Computed values

We ran DFT (PBE) on Na2CdPb(110) [F-43m] (8.0 Å film) and found that its γ_surf is 0.3 J/m^2.
When the (100) surface of RuCoSi2 [P21] (13.7 Å film) is calculated with DFT (PBE) (remark: doubtful: it includes the strain energy of another functional's geometry), the γ_surf is 2.4 J/m^2.
When Mg2SnSiN4 [I-4] is calculated with r2SCAN meta-GGA, the computed Eg is 2.5 eV.
When CeNi2GaAs(100) [I4mm] (4.1 Å film) is calculated with r2SCAN meta-GGA, the ionisation energy is 4.0 eV.